DFT results

| compound | symmetry | case | theory | remark | formation energy E_f [eV] |
|---|---|---|---|---|---|
| palladium sesquioxide | Cmmm, orthorhombic | neutral Pd vacancy (site 2 of 3), supercell of 30 atoms, under palladium-rich conditions | DFT-PBEsol | - | 3.17 |
| Rb₂LiCdF₆ | Fm3̄m, cubic | neutral Li-on-Cd antisite, 40-atom cell, μi = μi(pure element) | DFT-HSE06 | doubtful: it includes the strain energy of another functional's geometry | 3.12 |